Computed values

According to HSE06 on r2SCAN geometries, an O atom (bonded to 2 In and 2 Ga at 1.93 to 2.27 Å) in amorphous In-Ga-O with In:Ga = 3:1 (sample 8, generated by quenching, no defect introduced) (remark: such values missed their lab check; a learned potential made the glass) has a nuclear quadrupole coupling constant C_Q of ¹⁷O of 1.07 MHz.